r²SCAN gives BaZn2Ti2O7 (Imm2) an elastic constant (C44) of 56.0 GPa, an elastic constant (C55) of 55.7 GPa and an elastic constant (C66) of 88.3 GPa.